Computed values

## amorphous In-Ga-Zn oxide (In:Ga:Zn = 3:1:1), Ga atom (bonded to 5 O; 3.23 Å from the defect) at an O vacancy with one H 4.0 Å away (charge -1; as H on metal; the missing O was bonded to 2 In and 2 Zn; the metals nearest to the vacant site are Ga at 1.6 Å, In at 1.6 Å, Zn at 2.1 Å, Ga at 3.2 Å and Zn at 3.4 Å)
LAK on r2SCAN geometries results
remark: such values missed their lab check; a learned potential made the glass; it may ionize in a larger cell; metals trap two of the electrons, and in HSE06 such forms are almost never as stable as charge +1
NQCC C_Q for Ga-71: -15.8 MHz

## a-InGaZnO (In:Ga:Zn = 1:4:1), Ga atom (bonded to 6 O at 1.92 to 2.12 Å), quenched, defect-free, sample ID 7
LAK on r2SCAN geometries results
remark: such values missed their lab check; a learned potential made the glass; the sign means little, as η is near 1
NQCC C_Q for Ga-71: -9.4 MHz

## a-InGaO (In:Ga = 1:5), Ga atom (neighbours O at 1.88, 1.91, 1.95, 1.98 and 2.03 Å; nearest metal In at 3.05 Å; 2.95 Å from the defect) at interstitial H (charge +1; as a hydroxyl; nearest metals Ga at 2.4 Å, Ga at 2.5 Å, Ga at 2.9 Å, In at 3.0 Å and Ga at 3.1 Å)
LAK on r2SCAN geometries results
remark: such values missed their lab check; a learned potential made the glass; includes a lasting rearrangement of the glass
NQCC C_Q for Ga-71: -16.7 MHz
electric-field-gradient (EFG) asymmetry η: 0.80

## amorphous Ga-Zn oxide (Ga:Zn = 1:5), Ga atom (bonded to 4 O; 3.29 Å from the defect) at an O vacancy (charge +2; the missing O was bonded to 2 Ga and 1 Zn; nearest metals Zn at 2.3 Å, Ga at 2.9 Å, Ga at 2.9 Å, Zn at 3.0 Å and Zn at 3.2 Å)
HSE06 on r2SCAN geometries results
remark: such values missed their lab check; a learned potential made the glass; includes a lasting rearrangement of the glass
NQCC C_Q for Ga-71: -22.1 MHz

## amorphous Ga-Zn oxide (Ga:Zn = 2:1), Ga atom (bonded to 4 O; 2.99 Å from the defect) at an O vacancy holding one H (charge -1; as H on metal; the missing O was bonded to 2 Ga and 1 Zn; nearest metals Zn at 1.8 Å, Ga at 1.8 Å, Ga at 2.4 Å, Ga at 3.0 Å and Ga at 3.2 Å)
r2SCAN results
remark: such values missed their lab check; a learned potential made the glass; it may ionize in a larger cell; metals trap two of the electrons
NQCC C_Q for Ga-71: 13.8 MHz
electric-field-gradient (EFG) asymmetry η: 0.39

## a-InGaO (In:Ga = 1:1), Ga atom (bonded to 4 O at 1.81 to 1.89 Å), quenched, defect-free, sample ID 5
r2SCAN with semicore states results
remark: such values missed their lab check; a learned potential made the glass
NQCC C_Q for Ga-71: 22.9 MHz

## amorphous In-Ga-Zn oxide (In:Ga:Zn = 5:1:3), Ga atom (neighbours O at 1.82, 1.85, 1.85 and 2.00 Å; nearest metal Zn at 2.83 Å; 1.77 Å from the defect) at an O vacancy (charge +2; the missing O was bonded to 1 In, 1 Ga and 1 Zn; nearest metals Ga at 1.8 Å, Zn at 2.1 Å, In at 2.4 Å, Zn at 3.3 Å and In at 3.4 Å)
r2SCAN results
remark: such values missed their lab check; a learned potential made the glass
NQCC C_Q for Ga-71: 38.3 MHz
electric-field-gradient (EFG) asymmetry η: 0.28

## a-InGaZnO (In:Ga:Zn = 3:2:1), Ga atom (neighbours O at 1.86, 1.87 and 1.88 Å; H at 1.57 Å; nearest metal Zn at 3.15 Å; 1.57 Å from the defect) at an O vacancy with one H 3.5 Å away (charge -1; as H on metal; the missing O was bonded to 1 Ga and 3 Zn; the metals nearest to the vacant site are Zn at 1.5 Å, Ga at 1.7 Å, Zn at 2.0 Å, In at 3.3 Å and Ga at 3.5 Å)
LAK on r2SCAN geometries results
remark: such values missed their lab check; a learned potential made the glass; metals trap two of the electrons, and in HSE06 such forms are almost never as stable as charge +1
NQCC C_Q for Ga-71: -14.8 MHz
electric-field-gradient (EFG) asymmetry η: 0.78